First-principles data

| compound | space group | theory | interband contribution to ε2 at 3 eV | interband contribution to ε2 at 5 eV |
|---|---|---|---|---|
| La3MgPd8 | R3m | r2SCAN meta-GGA | 15 | 8.5 |